According to DFT-r2SCAN, R3m InGaZnO4 with 11.1% of the Ga atoms replaced by Te (1.4×10²¹ cm⁻³) (crystal with Ga and Zn in separate layers, periodic array of neutral dopants, at the undoped r2SCAN lattice, site symmetry m, no spin-orbit coupling) (remark: not checked against measurements; another form is close in energy, and other methods may prefer it) has a calculated ε̄_p(maj) − EV of the in-gap Te p level, majority spin of 1.60 eV, a calculated bottom of the majority-spin Te p level in the gap above the valence band edge of 1.54 eV, a calculated upper edge of the majority-spin tellurium p level in the band gap above the valence-band maximum of 1.63 eV, a majority-spin Te p gap-state occupancy of 100 % and a Te character of the majority-spin Te p level in the band gap of 50 %.